[DFT-LDA] non-polar orthorhombic HfO2 (space group Pbcn), film constrained in plane to the (111) net of the polar phase, biaxially strained by +3%, in its own energetically favored orientation (remark: not checked against measurements): ΔE relative to the polar Pca2_1 film = 74.6 meV per formula unit